First-principles data

NbPt3S8 [P-3m1], +1.2% biaxial strain in the (0001) plane by GFN1-xTB (tight binding) (remark: doubtful: it relaxed to a cell whose proportions differ from the given one's by over 8%) → electronic density of states near the Fermi level (within about 0.4 eV) 0.610 states/eV per atom, total energy per atom referenced to zero strain 1.311 meV per atom, average in-plane stress (tensile positive) 1.018 GPa
monoclinic Ga2F3 [C2/m], external pressure of 4 GPa by GGA-PBEsol (remark: doubtful) → hole effective mass (harmonic mean over directions) 1.892 m_0
B-ditantalum pentoxide, uniaxial strain ε = -3% along [100] by evGW@r²SCAN → calculated E_gap 5.52 eV [observed: unstrained Ta2O5 (phase not stated): band gap 3.9 eV]
B2 PdAl [Pm-3m] by optB88-vdW → atomic volume 14.7 Å³/atom